Simulation summary

LDA run on HgPb2S4Sn (C2/m) finished: V/N = 23 Å³ per atom
r2SCAN-L run on GaIn4Ti5 (P4/mmm), uniaxial ε_[110] = +3%, ε_⊥ = 0 finished: density of states within about 0.2 eV of the Fermi energy = 0.821 states/eV per atom
GGA-PBEsol run on FeSn4 (P4/mcc), (001) biaxial strain, ε = +1% finished: density of states within about 0.2 eV of the Fermi energy = 0.464 states/eV per atom, mean in-plane stress (negative in compression) = 0.888 GPa
GGA-PBEsol run on Al4N3P (Cm) finished: V/N = 13 Å³ per atom
r²SCAN run on Cd5Be2S6Se (R3m) finished: ρ = 4.465 g/cc, mean NN distance = 2.360 Å, cell length a = 3.970 Å, length of lattice vector c = 69.59 Å, average of the 4 shortest interatomic distances from the Be site = 2.297 Å
PET-OMat-S (machine-learned potential) run on Ag2BiIn5Ni2 (P3m1) finished: bulk modulus B = 61 GPa
GGA-PBEsol run on hexagonal delafossite CuO2Sc, +0.75% uniaxial strain parallel to [0001] (remark: doubtful) finished: harmonic mean of the directional hole effective masses = 1.956 m0
GGA-PBEsol run on Fe3Mn2Pt5 (P4/mmm), with the lattice vectors of Mn2Fe3Ni5 (remark: doubtful) finished: bulk modulus B = 527 GPa
SevenNet-0 (machine-learned potential) run on PdPt2Sb2 (R-3m), -2% uniaxial strain parallel to [11-20] finished: V/N = 20 Å³ per atom
PET-MAD-S 1.6 (machine-learned potential) run on AsIn4NP2 (P3m1) finished: frequency of the lowest Γ-point optical mode (negative values denote imaginary frequencies) = 38.78 cm^-1
r2SCAN+rVV10 run on B4Ga2N5Sb (P3m1) finished: V/N = 11 Å³ per atom
TASK run on In2CS (I-42d), +4.5% uniaxial strain along [110] finished: harmonic mean of the directional hole effective masses = 0.282 m0, median photon energy of the optical transitions = 5.909 eV
AM05 run on RhTa2V3 (R-3m) finished: E_form = -0.3 eV/atom
r2SCAN+rVV10 run on Mo2TiSe3Te3 (P3m1), on the lattice of Zr2TiSe3Te3 (remark: doubtful) finished: imaginary part of the refractive index at 589 nm = 1.308
r2SCAN+SOC run on AlAs4In5Sb2 (P3m1) finished: E_form = -0.3 eV/atom
SCAN run on Mo2TiSiC4 (P3m1) finished: V/N = 12 Å³ per atom